Computed values

At the PBE0-D3(BJ)//ωB97X-D3(BJ) level, the gas-phase dissociative electron attachment e⁻ + AsEt3 → AsEt2 + C2H5⁻ (remark: not checked against measurements) shows a thermodynamic energy threshold E_thr at 0 K of 2.94 eV. At the binary-encounter-Bethe (BEB) theory on Hartree-Fock orbitals with an ωB97M-V threshold level, gaseous SnH2(NMe2) (name: (dimethylamido)dihydridotin) (remark: not checked against measurements; its ionization threshold is unsure) shows a σ_max (total electron-impact ionization) of 12.7 Å² and an energy of the electron-impact ionisation cross-section maximum of 67 eV. According to r2SCAN+rVV10, polar orthorhombic (Pca21) HfO2 with Y on 12.5% of the cation sites and compensating vacancies on 3.12% of the O sites (stress-free, one quasi-random Hf28Y4O62 cell, uniform polarization reversal with oxygen crossing the cation planes, through Pbcm) has a transition-state cell volume normalised by the number of cation sites of 33.36 Å³ and a computed energy band gap (at the transition state) of 3.80 eV. According to r²SCAN, interstitial Al in Al3Zr (Pm-3m) (remark: not checked against measurements) has a volume of migration of -0.5 Å³, a harmonic transition state theory (hTST) attempt frequency of 4.0 THz and a modulus of the transition state's imaginary vibrational frequency of 0.6 THz.